compound	symmetry	system	theory	calculated bandgap energy [eV]
Ba3AuAg3 (100) surface	C2/m	film 11.2 angstroms in thickness	optB88-vdW	0.00